Relaxed structures from a DFT study of an ordered monolayer of the carboxylic acid C3H6O2 (R-COOH → RCOO* + H*, R = ethyl, H* on a surface anion) on bare AlN(10-10)

They can include metastable forms, forms that only their symmetry keeps from distorting, and reference structures, such as a clean host or a free molecule. Many lattices were held, and may come from another functional. Learned potentials proposed many of the starting structures, and made any amorphous part.

A slab (24 Al, 6 C, 12 H, 24 N and 4 O atoms), relaxed in rev-vdW-DF2 with the first 24 atoms held:
70
Lattice="-7.8182 1.4622 0 -0.3952 -5.8486 0 0 0 30" pbc="T T F"
N -2.651 -4.917 1
N -7.731 -1.993 1
N -4.993 -0.531 1
Al -6.907 -3.536 1.201
Al -4.17 -2.074 1.201
Al -1.432 -0.612 1.201
Al -1.557 -3.671 1.763
N -5.19 -3.458 1.84
N -2.452 -1.996 1.84
Al -6.638 -0.746 1.763
Al -3.9 0.716 1.763
N -7.532 0.928 1.84
N -1.293 -4.165 3.64
N -6.374 -1.241 3.64
N -3.636 0.221 3.64
Al -0.405 -5.829 3.68
Al -5.485 -2.905 3.68
Al -2.747 -1.443 3.68
Al -2.936 -4.384 4.512
N -6.57 -4.168 4.535
Al -0.198 -2.921 4.512
N -3.832 -2.706 4.535
N -1.094 -1.244 4.535
Al -5.279 0.003 4.512
N -2.669 -4.894 6.343
Al -4.111 -2.182 6.343
N -7.747 -1.972 6.327
Al -1.378 -0.72 6.344
N -5 -0.503 6.328
Al -6.845 -3.647 6.351
Al -4.315 -5.107 7.249
Al -1.564 -3.655 7.243
N -5.189 -3.428 7.235
Al -6.653 -0.714 7.213
N -7.563 0.956 7.234
N -2.465 -1.974 7.255
Al -2.754 -1.446 9.044
N -6.364 -1.238 8.992
Al -8.169 -4.362 9.064
N -1.291 -4.165 9.072
Al -5.521 -2.933 9.053
N -3.645 0.209 9.088
Al -2.943 -4.381 9.932
N -6.572 -4.151 9.889
N -3.828 -2.723 9.901
Al -7.96 -1.476 9.91
N -1.079 -1.284 9.903
Al -5.366 0.083 9.894
H -3.946 -2.487 10.904
H -1.226 -0.952 10.87
O -2.595 -4.898 11.625
O -5.405 -0.631 11.622
O -7.454 -1.606 11.687
C -6.338 -1.263 12.229
C -2.677 -4.21 12.754
H -8.182 -4.384 12.906
O -3.258 -3.121 12.854
H -1.36 -1.063 13.27
H -5.765 -2.709 13.617
C -6.109 -1.656 13.66
C -0.746 -0.232 13.653
H -4.091 -0.915 13.906
C -1.999 -4.853 13.951
H -7.087 -1.664 14.166
H -1.409 -4.054 14.432
C -5.074 -0.799 14.382
H -5.354 0.266 14.36
H -0.247 -0.579 14.572
H -2.8 -5.096 14.672
H -4.988 -1.114 15.432

A slab (24 Al, 6 C, 12 H, 24 N and 4 O atoms), relaxed in rev-vdW-DF2 with the first 24 atoms held:
70
Lattice="8.2133 4.3864 0 -2.3426 4.3864 0 0 0 30" pbc="T T F"
N 0.482 2.393 1
N 3.22 3.856 1
N 5.958 5.318 1
Al 1.306 0.851 1.201
Al 4.044 2.313 1.201
Al 6.782 3.775 1.201
Al -1.162 2.178 1.763
Al 1.576 3.64 1.763
N -2.057 3.853 1.84
Al 4.313 5.102 1.763
N 0.681 5.315 1.84
N 3.419 6.777 1.84
N -0.898 1.683 3.64
N 1.839 3.146 3.64
N 4.577 4.608 3.64
Al -0.01 0.019 3.68
Al 2.728 1.481 3.68
Al 5.466 2.944 3.68
Al 0.197 2.927 4.512
Al 2.935 4.389 4.512
N -0.699 4.605 4.535
Al 5.672 5.851 4.512
N 2.039 6.067 4.535
N 4.776 7.529 4.535
Al 1.362 0.743 6.337
N 0.46 2.412 6.324
Al 6.833 3.664 6.348
N 3.219 3.884 6.329
N 5.943 5.344 6.346
Al 4.109 2.202 6.351
Al -1.172 2.201 7.239
Al 1.566 3.666 7.205
N -2.07 3.878 7.25
N 0.655 5.33 7.219
Al 4.296 5.128 7.265
N 3.412 6.814 7.253
Al 2.792 1.494 9.037
N 1.846 3.131 8.984
Al 8.197 4.404 9.03
N -0.887 1.69 9.08
Al 5.408 2.902 9.09
N 4.576 4.608 9.096
Al 0.243 2.948 9.885
Al 2.866 4.438 9.902
N -0.686 4.58 9.891
N 2.032 6.039 9.893
N 4.774 7.524 9.896
Al 5.662 5.863 9.955
H -0.867 4.83 10.875
H 4.661 7.831 10.877
O 0.857 2.57 11.594
O 2.795 3.74 11.643
O 5.958 5.395 11.674
C 2.001 2.871 12.119
O 6.303 7.467 12.513
C 6.277 6.235 12.653
H 2.107 6.15 12.784
H 1.999 1.098 13.268
C 2.391 2.126 13.368
C 3.892 2.153 13.649
H 7.52 4.921 13.737
H 4.24 3.179 13.833
C 6.636 5.55 13.951
H 1.815 2.575 14.2
H 5.83 4.833 14.186
H 1.782 5.928 14.535
H -0.553 2.863 14.84
C 6.884 6.515 15.104
H 5.974 7.081 15.352
H 7.209 5.974 16.005

A slab (24 Al, 6 C, 12 H, 24 N and 4 O atoms), relaxed in rev-vdW-DF2 with the first 24 atoms held:
70
Lattice="-7.8182 1.4622 0 -0.3952 -5.8486 0 0 0 30" pbc="T T F"
N -2.651 -4.917 1
N -7.731 -1.993 1
N -4.993 -0.531 1
Al -6.907 -3.536 1.201
Al -4.17 -2.074 1.201
Al -1.432 -0.612 1.201
Al -1.557 -3.671 1.763
N -5.19 -3.458 1.84
N -2.452 -1.996 1.84
Al -6.638 -0.746 1.763
Al -3.9 0.716 1.763
N -7.532 0.928 1.84
N -1.293 -4.165 3.64
N -6.374 -1.241 3.64
N -3.636 0.221 3.64
Al -0.405 -5.829 3.68
Al -5.485 -2.905 3.68
Al -2.747 -1.443 3.68
Al -2.936 -4.384 4.512
N -6.57 -4.168 4.535
Al -0.198 -2.921 4.512
N -3.832 -2.706 4.535
N -1.094 -1.244 4.535
Al -5.279 0.003 4.512
N -2.667 -4.896 6.329
Al -6.848 -3.644 6.343
Al -4.115 -2.183 6.344
N -7.738 -1.965 6.326
N -5.011 -0.509 6.343
Al -1.369 -0.723 6.35
Al -1.57 -3.64 7.214
N -2.48 -1.969 7.234
Al -6.658 -0.721 7.248
Al -3.907 0.73 7.244
N -7.531 0.959 7.236
N -5.202 -3.437 7.255
N -1.279 -4.163 8.995
Al -5.493 -2.907 9.042
Al -2.689 -1.438 9.064
N -6.385 -1.253 9.081
Al -0.043 -0.011 9.054
N -3.631 0.22 9.076
Al -2.88 -4.396 9.904
N -6.561 -4.189 9.907
Al -0.281 -2.844 9.902
N -3.817 -2.745 9.896
N -1.093 -1.229 9.892
Al -5.282 -0.001 9.934
H -6.69 -3.945 10.905
H -3.972 -2.417 10.864
O -0.311 -3.555 11.641
O -5.015 -0.591 11.613
O -2.374 -4.501 11.678
C -1.266 -4.174 12.236
C -5.403 -0.087 12.777
O -5.785 1.081 12.921
H -5.853 -2 13.578
C -1.067 -4.531 13.682
H -7.894 -3.551 13.748
H -1.835 -0.513 13.705
C -5.331 -1.086 13.913
H -4.271 -1.384 14.012
H -3.148 -4.927 14.215
H -0.975 -3.575 14.232
C -2.163 -5.416 14.265
H -6.945 -0.276 15.123
C -5.887 -0.563 15.231
H -1.548 0.2 15.318
H -5.34 0.329 15.568
H -5.818 -1.331 16.015

A slab (16 Al, 3 C, 6 H, 16 N and 2 O atoms), relaxed in rev-vdW-DF2 with the first 16 atoms held:
43
Lattice="-5.0804 2.9243 0 -0.3952 -5.8486 0 0 0 30" pbc="T T F"
N -4.994 -0.531 1
N -2.256 0.931 1
Al -4.17 -2.074 1.201
Al -1.432 -0.612 1.201
Al -1.557 -3.671 1.763
N -2.452 -1.996 1.84
Al -3.9 0.716 1.763
N -4.794 2.39 1.84
N -1.293 -4.165 3.64
N -3.636 0.221 3.64
Al -0.405 -5.829 3.68
Al -2.747 -1.443 3.68
Al -2.936 -4.384 4.512
Al -0.198 -2.921 4.512
N -3.832 -2.706 4.535
N -1.094 -1.244 4.535
Al -4.115 -2.18 6.344
N -5.005 -0.501 6.331
N -2.271 0.949 6.335
Al -1.369 -0.725 6.351
Al -1.575 -3.637 7.215
N -2.481 -1.963 7.242
N -4.793 2.412 7.235
Al -3.912 0.734 7.252
N -1.28 -4.17 8.998
Al -0.039 -0.02 9.047
Al -2.7 -1.431 9.071
N -3.645 0.216 9.113
Al -2.888 -4.389 9.895
Al -0.284 -2.843 9.888
N -3.815 -2.741 9.889
N -1.097 -1.227 9.908
H -3.962 -2.432 10.86
O -0.292 -3.597 11.633
O -2.379 -4.496 11.683
C -1.241 -4.232 12.214
H -0.604 -0.977 12.844
H -4.451 -3.221 13.056
C -5.067 2.592 13.489
C -0.992 -4.769 13.597
H -1.955 -4.814 14.128
H -0.309 -4.091 14.13
H -4.993 2.138 14.489

A slab (16 Al, 3 C, 6 H, 16 N and 2 O atoms), relaxed in rev-vdW-DF2 with the first 16 atoms held:
43
Lattice="5.4756 2.9243 0 -2.3426 4.3864 0 0 0 30" pbc="T T F"
N 0.482 2.393 1
N 3.22 3.856 1
Al 1.306 0.851 1.201
Al 4.044 2.313 1.201
Al -1.162 2.178 1.763
Al 1.576 3.64 1.763
N -2.057 3.853 1.84
N 0.681 5.315 1.84
N -0.898 1.683 3.64
N 1.839 3.146 3.64
Al -0.01 0.019 3.68
Al 2.728 1.481 3.68
Al 0.197 2.927 4.512
Al 2.935 4.389 4.512
N -0.699 4.605 4.535
N 2.039 6.067 4.535
Al 1.358 0.742 6.344
N 0.457 2.413 6.331
N 3.218 3.882 6.335
Al 4.11 2.2 6.353
Al 1.561 3.666 7.206
N 0.658 5.332 7.221
Al -1.177 2.203 7.26
N -2.062 3.888 7.257
Al 2.787 1.493 9.036
N 1.845 3.133 8.991
N -0.89 1.682 9.118
Al 5.417 2.896 9.087
Al 0.234 2.952 9.88
Al 2.862 4.444 9.892
N -0.687 4.588 9.904
N 2.031 6.046 9.897
H -0.842 4.876 10.881
O 0.814 2.648 11.63
O 2.788 3.766 11.646
C 1.957 2.955 12.156
H 2.001 6.153 12.901
H 1.868 1.28 13.443
C 2.311 2.29 13.462
C 3.815 2.257 13.733
H 4.221 3.276 13.829
H 1.77 2.836 14.259
H 1.68 6.099 14.666

A slab (16 Al, 3 C, 6 H, 16 N and 2 O atoms), relaxed in rev-vdW-DF2 with the first 16 atoms held:
43
Lattice="-5.0804 2.9243 0 -0.3952 -5.8486 0 0 0 30" pbc="T T F"
N -4.994 -0.531 1
N -2.256 0.931 1
Al -4.17 -2.074 1.201
Al -1.432 -0.612 1.201
Al -1.557 -3.671 1.763
N -2.452 -1.996 1.84
Al -3.9 0.716 1.763
N -4.794 2.39 1.84
N -1.293 -4.165 3.64
N -3.636 0.221 3.64
Al -0.405 -5.829 3.68
Al -2.747 -1.443 3.68
Al -2.936 -4.384 4.512
Al -0.198 -2.921 4.512
N -3.832 -2.706 4.535
N -1.094 -1.244 4.535
Al -1.376 -0.718 6.344
N -5.009 -0.513 6.335
N -2.268 0.96 6.331
Al -4.107 -2.187 6.351
N -2.45 -1.975 7.235
Al -3.917 0.749 7.215
N -4.823 2.423 7.243
Al -1.57 -3.655 7.251
Al -2.777 -1.484 9.046
N -3.624 0.214 8.997
N -1.303 -4.173 9.112
Al -5.434 -2.893 9.073
Al -3.022 -4.31 9.891
N -3.83 -2.693 9.912
N -1.078 -1.277 9.888
Al -5.237 0.002 9.889
H -1.219 -0.972 10.861
O -2.623 0.736 11.618
O -4.717 -0.132 11.669
C -3.545 0.028 12.16
H -3.901 -2.629 12.834
H -2.146 -0.862 13.475
C -3.231 -0.664 13.462
C -4.049 -1.938 13.679
H -5.123 -1.711 13.74
H -3.413 0.072 14.268
H -3.74 -2.433 14.612

A slab (40 Al, 6 C, 12 H, 40 N and 4 O atoms), relaxed in rev-vdW-DF2 with the first 40 atoms held:
102
Lattice="-13.2937 -1.4621 0 -0.3952 -5.8486 0 0 0 30" pbc="T T F"
N -5.389 -6.379 1
N -13.207 -4.917 1
N -2.651 -4.917 1
N -10.469 -3.455 1
N -7.731 -1.993 1
Al -12.383 -6.46 1.201
Al -9.645 -4.998 1.201
Al -6.907 -3.536 1.201
Al -4.17 -2.074 1.201
Al -1.432 -0.612 1.201
N -10.665 -6.383 1.84
Al -4.295 -5.133 1.763
N -7.927 -4.92 1.84
Al -12.113 -3.671 1.763
Al -1.557 -3.671 1.763
N -5.19 -3.458 1.84
Al -9.376 -2.209 1.763
N -13.008 -1.996 1.84
N -2.452 -1.996 1.84
Al -6.638 -0.747 1.763
N -4.031 -5.627 3.64
N -11.849 -4.165 3.64
N -1.293 -4.165 3.64
N -9.112 -2.703 3.64
N -6.374 -1.241 3.64
Al -10.961 -5.829 3.68
Al -0.405 -5.829 3.68
Al -8.223 -4.367 3.68
Al -5.485 -2.905 3.68
Al -2.747 -1.443 3.68
N -12.045 -7.092 4.535
Al -5.674 -5.846 4.512
N -9.308 -5.63 4.535
Al -2.936 -4.384 4.512
N -6.57 -4.168 4.535
Al -10.754 -2.921 4.512
Al -0.198 -2.921 4.512
N -3.832 -2.706 4.535
Al -8.017 -1.459 4.512
N -1.094 -1.244 4.535
Al -12.328 -6.566 6.341
N -5.401 -6.349 6.325
N -13.227 -4.894 6.329
N -2.656 -4.895 6.332
N -10.482 -3.447 6.324
Al -4.111 -2.178 6.343
Al -1.373 -0.727 6.349
Al -9.58 -5.123 6.356
Al -6.848 -3.646 6.36
N -7.741 -1.962 6.354
Al -7.034 -6.544 7.238
N -10.686 -6.383 7.235
Al -4.31 -5.097 7.214
Al -1.568 -3.651 7.247
Al -12.134 -3.641 7.209
N -5.195 -3.415 7.24
Al -9.397 -2.209 7.227
N -13.018 -1.957 7.239
N -2.469 -1.985 7.232
N -7.947 -4.884 7.255
Al -10.921 -5.833 9.042
N -4.026 -5.639 8.994
N -11.853 -4.186 8.992
Al -2.696 -1.438 9.044
Al -8.191 -4.401 9.149
N -1.283 -4.163 9.104
Al -5.519 -2.94 9.07
N -9.131 -2.733 9.085
N -6.336 -1.229 9.091
Al -0.051 -0.016 9.065
Al -8.069 -1.358 9.713
N -9.319 -5.655 9.914
Al -5.674 -5.726 9.901
Al -2.956 -4.42 9.891
N -6.558 -4.154 9.922
Al -10.794 -2.964 9.894
Al -0.219 -2.811 9.876
N -3.807 -2.736 9.885
N -11.637 -1.28 9.887
N -1.102 -1.237 9.904
H -12.211 -6.837 10.859
H -3.985 -2.447 10.857
O -5.016 -6.17 11.63
O -12.867 -4.715 11.604
O -3.129 -4.907 11.677
O -10.973 -3.468 11.675
C -3.958 -5.734 12.204
C -11.797 -4.314 12.179
H -1.341 -1.25 12.826
H -2.652 -2.441 12.96
H -12.355 -6.847 13.36
C -2.2 -1.559 13.441
H -10.416 -5.212 13.478
C -11.463 -4.868 13.539
C -3.218 -0.409 13.572
C -12.399 -5.97 14.024
H -13.443 -5.626 14.049
H -3.168 -5.432 14.149
H -4.135 -0.75 14.073
H -11.448 -4.011 14.236
H -1.846 -1.86 14.439
H -12.112 -6.295 15.036

A slab (40 Al, 6 C, 12 H, 40 N and 4 O atoms), relaxed in rev-vdW-DF2 with the first 40 atoms held:
102
Lattice="-13.2937 -1.4621 0 -0.3952 -5.8486 0 0 0 30" pbc="T T F"
N -5.389 -6.379 1
N -13.207 -4.917 1
N -2.651 -4.917 1
N -10.469 -3.455 1
N -7.731 -1.993 1
Al -12.383 -6.46 1.201
Al -9.645 -4.998 1.201
Al -6.907 -3.536 1.201
Al -4.17 -2.074 1.201
Al -1.432 -0.612 1.201
N -10.665 -6.383 1.84
Al -4.295 -5.133 1.763
N -7.927 -4.92 1.84
Al -12.113 -3.671 1.763
Al -1.557 -3.671 1.763
N -5.19 -3.458 1.84
Al -9.376 -2.209 1.763
N -13.008 -1.996 1.84
N -2.452 -1.996 1.84
Al -6.638 -0.747 1.763
N -4.031 -5.627 3.64
N -11.849 -4.165 3.64
N -1.293 -4.165 3.64
N -9.112 -2.703 3.64
N -6.374 -1.241 3.64
Al -10.961 -5.829 3.68
Al -0.405 -5.829 3.68
Al -8.223 -4.367 3.68
Al -5.485 -2.905 3.68
Al -2.747 -1.443 3.68
N -12.045 -7.092 4.535
Al -5.674 -5.846 4.512
N -9.308 -5.63 4.535
Al -2.936 -4.384 4.512
N -6.57 -4.168 4.535
Al -10.754 -2.921 4.512
Al -0.198 -2.921 4.512
N -3.832 -2.706 4.535
Al -8.017 -1.459 4.512
N -1.094 -1.244 4.535
Al -12.324 -6.564 6.343
N -5.403 -6.37 6.324
Al -9.587 -5.113 6.349
N -13.218 -4.887 6.325
Al -6.853 -3.642 6.342
N -10.473 -3.433 6.333
N -7.752 -1.97 6.329
N -2.66 -4.886 6.353
Al -4.105 -2.198 6.355
Al -1.372 -0.722 6.359
Al -7.056 -6.566 7.21
N -10.683 -6.371 7.233
Al -4.316 -5.133 7.224
N -7.938 -4.881 7.241
Al -12.128 -3.634 7.215
Al -1.557 -3.62 7.237
N -5.21 -3.458 7.234
N -13.013 -1.952 7.24
Al -9.385 -2.188 7.25
N -2.472 -1.96 7.254
Al -10.908 -5.825 9.046
N -11.844 -4.177 8.995
Al -5.445 -2.908 9.042
N -6.378 -1.263 8.992
N -4.05 -5.657 9.08
Al -8.266 -4.402 9.068
N -1.255 -4.152 9.089
N -9.101 -2.7 9.109
Al -2.715 -1.477 9.146
Al -0.043 -0.015 9.069
Al -2.988 -4.283 9.71
N -12.021 -7.122 9.885
Al -5.713 -5.886 9.883
N -9.315 -5.625 9.907
N -6.557 -4.204 9.887
Al -10.775 -2.959 9.895
Al -0.2 -2.8 9.9
N -3.842 -2.731 9.914
Al -8.035 -1.35 9.888
N -1.084 -1.228 9.92
H -12.198 -6.832 10.856
H -6.733 -3.914 10.86
O -12.847 -4.703 11.631
O -7.379 -1.785 11.616
O -5.873 -6.396 11.662
O -10.954 -3.448 11.679
C -11.791 -4.264 12.209
C -6.297 -1.387 12.177
H -9.728 -5.871 12.805
H -11.174 -6.884 13.013
H -6.013 -3.06 13.414
H -3.808 -1.788 13.416
C -10.6 -6.055 13.453
C -5.969 -1.961 13.531
C -11.463 -4.783 13.581
H -12.397 -5.002 14.119
H -10.905 -4.003 14.119
C -4.627 -1.517 14.098
H -4.991 -6.275 14.24
H -6.811 -1.709 14.2
H -10.253 -6.373 14.447
H -4.448 -1.995 15.072

A slab (40 Al, 6 C, 12 H, 40 N and 4 O atoms), relaxed in rev-vdW-DF2 with the first 40 atoms held:
102
Lattice="-1.9475 10.235 0 -7.8182 1.4622 0 0 0 30" pbc="T T F"
N -2.256 0.931 1
N -7.336 3.856 1
N -4.598 5.318 1
N -1.861 6.78 1
N -6.941 9.704 1
Al -6.512 2.313 1.201
Al -3.774 3.775 1.201
Al -1.037 5.237 1.201
Al -6.117 8.161 1.201
Al -3.379 9.623 1.201
Al -1.162 2.178 1.763
N -4.794 2.39 1.84
N -2.057 3.852 1.84
Al -6.243 5.102 1.763
Al -3.505 6.564 1.763
N -7.137 6.777 1.84
N -4.399 8.239 1.84
Al -8.585 9.489 1.763
Al -5.847 10.951 1.763
N -9.48 11.163 1.84
N -0.898 1.683 3.64
N -5.979 4.608 3.64
N -3.241 6.07 3.64
N -8.321 8.994 3.64
N -5.583 10.456 3.64
Al -0.01 0.019 3.68
Al -5.09 2.944 3.68
Al -2.352 4.406 3.68
Al -7.433 7.33 3.68
Al -4.695 8.792 3.68
Al -2.541 1.465 4.512
N -6.175 1.681 4.535
N -3.437 3.143 4.535
Al -7.621 4.389 4.512
Al -4.884 5.851 4.512
N -8.517 6.067 4.535
Al -2.146 7.314 4.512
N -5.78 7.529 4.535
N -3.042 8.991 4.535
Al -7.226 10.238 4.512
N -2.259 0.955 6.333
Al -3.712 3.662 6.341
N -7.359 3.877 6.332
N -4.611 5.336 6.321
Al -6.062 8.056 6.342
N -6.956 9.729 6.324
Al -6.459 2.2 6.354
Al -0.975 5.12 6.354
N -1.87 6.806 6.354
Al -3.314 9.511 6.357
Al -3.912 0.745 7.208
N -4.798 2.419 7.222
N -2.077 3.87 7.246
Al -6.265 5.129 7.208
Al -3.532 6.577 7.217
N -7.143 6.815 7.24
N -4.42 8.248 7.237
Al -8.589 9.542 7.236
Al -1.17 2.19 7.265
N -9.501 11.202 7.26
Al -5.143 2.902 9.032
N -5.986 4.599 8.991
Al -4.647 8.797 9.048
N -5.572 10.438 8.993
N -0.901 1.686 9.125
Al -2.288 4.398 9.069
N -3.261 6.039 9.074
Al -7.47 7.288 9.068
N -8.282 8.996 9.083
Al -7.797 1.469 9.161
Al -2.195 7.416 9.704
Al -2.574 1.438 9.894
N -6.149 1.683 9.91
N -3.435 3.12 9.88
Al -7.637 4.487 9.908
Al -4.932 5.824 9.877
N -8.518 6.074 9.911
N -5.764 7.501 9.901
N -3.043 8.966 9.92
Al -7.227 10.349 9.885
H -3.58 3.403 10.859
H -5.945 7.8 10.869
O -7.01 4.179 11.65
O -4.967 5.163 11.621
O -6.599 9.911 11.625
O -2.771 0.949 11.679
C -5.86 4.381 12.142
C -5.554 10.369 12.21
H -6.385 1.768 12.868
H -3.528 8.735 12.856
H -5.006 7.759 13.062
H -4.425 3.375 13.319
C -5.486 3.665 13.414
C -4.411 8.579 13.495
C -5.243 9.873 13.595
C -6.381 2.466 13.719
H -7.42 2.784 13.888
H -6.185 9.687 14.132
H -4.667 10.649 14.119
H -5.511 4.414 14.228
H -4.081 8.266 14.496
H -6.026 1.943 14.619
